According to Boltzmann equation in the hybrid HSE06, Ba2SrY2Cu2PtO10 [C2/m] (temperature: 300) (remark: without scattering by spins) has a mean lattice thermal conductivity at 300 K by the Boltzmann equation in HSE06 of 3.39 W/(m K), a lattice thermal conductivity in its worst direction at 300 K by the Boltzmann equation in HSE06 of 2.52 W/(m K) and a ratio of the best direction's lattice thermal conductivity to the worst's at 300 K by the Boltzmann equation in HSE06 of 1.54.

According to Boltzmann equation in the hybrid HSE06, NiPtF6 [R-3] (temperature: 300) (remark: without scattering by spins) has a mean lattice thermal conductivity at 300 K by the Boltzmann equation in HSE06 of 9.57 W/(m K), a lattice thermal conductivity in its worst direction at 300 K by the Boltzmann equation in HSE06 of 8.29 W/(m K) and a ratio of the best direction's lattice thermal conductivity to the worst's at 300 K by the Boltzmann equation in HSE06 of 1.46.

According to Boltzmann equation in the hybrid HSE06, Sc3GaO6 [Ia-3] (temperature: 300) has a mean lattice thermal conductivity at 300 K by the Boltzmann equation in HSE06 of 5.73 W/(m K), a lattice thermal conductivity in HSE06 at 300 K in the worst direction of 5.73 W/(m K), a ratio of the best direction's lattice thermal conductivity to the worst's at 300 K by the Boltzmann equation in HSE06 of 1.00, a mean width of the phonons, as a share of their frequency, at 300 K by the Boltzmann equation in HSE06 of 2.28 % and a share of the lattice thermal conductivity that is tunnelling between modes at 300 K by the Boltzmann equation in HSE06 of 19.29 %.

According to Boltzmann equation in the hybrid HSE06+D3, Bi3Te2Se [P-3m1] (temperature: 300) (remark: without scattering by electrons; metallic, and in good metals electrons carry most of the heat; the lattice part leaves out scattering by electrons, so may be too high) has a mean lattice thermal conductivity at 300 K by the Boltzmann equation in HSE06 of 1.84 W/(m K), a lattice thermal conductivity in its worst direction at 300 K by the Boltzmann equation in HSE06 of 0.98 W/(m K) and a ratio of the best direction's lattice thermal conductivity to the worst's at 300 K by the Boltzmann equation in HSE06 of 2.31.